| Crystal | System | Theory | Remark | Coverage-averaged adsorption energy at 5.4/nm², per adsorbate, negative when stable [eV] |
|---|---|---|---|---|
| an adlayer of MoO3 on Mo(321) | 1.11 nm² cell | RPBE//rev-vdW-DF2 | not checked against measurements; at best metastable in rev-vdW-DF2 | -4.76 |